| formula | system | theory | remark | result |
|---|---|---|---|---|
| substitutional F on the O site in amorphous Ga-Zn-O (Ga:Zn = 5:1) | charge +1, as a fluoride ion, with F bonded to Ga at 1.93 Å, Ga at 2.12 Å, Zn at 2.18 Å | DFT (r2SCAN) | a learned potential made the glass | highest local vibrational mode frequency of the defect (harmonic, frozen host) 430 cm-1; Bader effective charge of that F -0.80 e |
| substitutional N on the O site in amorphous Ga-Zn-O (Ga:Zn = 1:2) | charge -1, as a nitride ion, with N bonded to Ga at 1.83 Å, Zn at 1.92 Å, Zn at 1.96 Å, Zn at 1.99 Å | DFT (r2SCAN) | a learned potential made the glass | highest local vibrational mode frequency of the defect (harmonic, frozen host) 757 cm-1; Bader effective charge of that N -1.56 e |
| interstitial O in amorphous In-Zn oxide (In:Zn = 5:1) | charge -2, as an oxide ion, with O bonded to Zn at 2.04 Å, In at 2.12 Å, In at 2.15 Å, In at 2.18 Å | DFT (r2SCAN) | a learned potential made the glass | highest local vibrational mode frequency of the defect (harmonic, frozen host) 542 cm-1; Bader effective charge of that O -1.29 e |
| F on O's site in amorphous In-Ga-Zn oxide (In:Ga:Zn = 3:1:1) | charge +1, as a fluoride ion, with F bonded to In at 2.17 Å, In at 2.31 Å, In at 2.51 Å | DFT (r2SCAN) | a learned potential made the glass | highest local vibrational mode frequency of the defect (harmonic, frozen host) 353 cm-1; Bader effective charge of that F -0.81 e |
| substitutional Cl on the O site in amorphous Ga-Zn-O (Ga:Zn = 2:1) | charge -1, as a chloride ion, with two electrons trapped near it, with Cl bonded to Zn at 2.31 Å, Ga at 2.38 Å | DFT (r2SCAN) | a learned potential made the glass | highest local vibrational mode frequency of the defect (harmonic, frozen host) 292 cm-1; Bader effective charge of that Cl -0.67 e |
| F_O in amorphous In-Ga-Zn-O (In:Ga:Zn = 10:1:1) | charge +1, as a fluoride ion, with F bonded to Ga at 2.02 Å, Zn at 2.13 Å, In at 2.22 Å | DFT (r2SCAN) | a learned potential made the glass | highest local vibrational mode frequency of the defect (harmonic, frozen host) 384 cm-1; Bader effective charge of that F -0.80 e |
| interstitial O in amorphous In-Ga-Zn oxide (In:Ga:Zn = 3:1:2) | charge -2, as an oxide ion, with O bonded to Zn at 1.93 Å, Ga at 1.98 Å, In at 2.08 Å | DFT (r2SCAN) | a learned potential made the glass | highest local vibrational mode frequency of the defect (harmonic, frozen host) 592 cm-1; Bader effective charge of that O -1.29 e |